Simulation summary

Rh5Pt3 (P4/mmm) by r²SCAN -> reflectance at 450 nm 76 %, reflectance at 550 nm 81 %, reflectance at 633 nm 80 %, reflectance at 650 nm 80 %
Zr3Pd2CuAl3 (P-62m) by r²SCAN -> reflectance at 450 nm 54 %, reflectance at 550 nm 58 %, reflectance at 633 nm 58 %, reflectance at 650 nm 59 %
TiTeSe (P21/m) by r²SCAN+rVV10 -> reflectance at 450 nm 33 %, reflectance at 550 nm 30 %, reflectance at 633 nm 36 %, reflectance at 650 nm 38 %
Y2Pd3Ag2 (C2/m) by r²SCAN -> reflectance at 450 nm 40 %, reflectance at 550 nm 42 %, reflectance at 633 nm 47 %, reflectance at 650 nm 47 %
V15Ru (Pm-3m) by r²SCAN -> reflectance at 450 nm 53 %, reflectance at 550 nm 56 %, reflectance at 633 nm 55 %, reflectance at 650 nm 55 %
CaCo2PtSi2 (Imma) by r²SCAN -> reflectance at 450 nm 45 %, reflectance at 550 nm 48 %, reflectance at 633 nm 50 %, reflectance at 650 nm 51 %
YNiAs (P-6m2) by r²SCAN -> reflectance at 450 nm 25 %, reflectance at 550 nm 40 %, reflectance at 633 nm 53 %, reflectance at 650 nm 54 %
Pt6InGe (P4/mmm) by r²SCAN -> reflectance at 450 nm 62 %, reflectance at 550 nm 62 %, reflectance at 633 nm 60 %, reflectance at 650 nm 61 %
Fe7Zn (I4/mmm) by r²SCAN -> reflectance at 450 nm 49 %, reflectance at 550 nm 51 %, reflectance at 633 nm 54 %, reflectance at 650 nm 55 %
La3Ir3Zn2 (Cmcm) by r²SCAN -> reflectance at 450 nm 54 %, reflectance at 550 nm 55 %, reflectance at 633 nm 55 %, reflectance at 650 nm 54 %
Ta4C3 (R3m) by r²SCAN -> reflectance at 450 nm 48 %, reflectance at 550 nm 53 %, reflectance at 633 nm 59 %, reflectance at 650 nm 59 %
Ca8Au2In (C2/m) by r²SCAN -> reflectance at 450 nm 59 %, reflectance at 550 nm 62 %, reflectance at 633 nm 64 %, reflectance at 650 nm 65 %
Rh2Al8Si (C2/m) by r²SCAN -> reflectance at 450 nm 63 %, reflectance at 550 nm 59 %, reflectance at 633 nm 59 %, reflectance at 650 nm 58 %
CeCoGa (C2/m) by r²SCAN -> reflectance at 450 nm 47 %, reflectance at 550 nm 51 %, reflectance at 633 nm 50 %, reflectance at 650 nm 50 %
Ca2Pd3Bi4 (I4/mmm) by r²SCAN+rVV10 -> reflectance at 450 nm 40 %, reflectance at 550 nm 50 %, reflectance at 633 nm 61 %, reflectance at 650 nm 62 %
Y4Ag3In (R-3m) by r²SCAN -> reflectance at 450 nm 38 %, reflectance at 550 nm 42 %, reflectance at 633 nm 47 %, reflectance at 650 nm 47 %